Simulation summary

formula & symmetry & system & theory & electron band mass [m0] \\
\hline
rhombohedral CaCdC2O6 & R-3 & - & DFT (PBEsol) & 0.85 \\
tetragonal Hf2ZrSiO8 & I-4m2 & -0.75% isotropic strain within the (001) plane & vdW-DF-cx & 0.57 \\